| crystal | space group | system | method | mean density of states in a window of roughly ±0.4 eV centred on E_F [states/eV per atom] |
|---|---|---|---|---|
| NiAs-type IrSn | P63/mmc | Ir-site Sb (SbIr), 8.33% Sb | r2SCAN+D3(BJ)-ATM | 0.454 |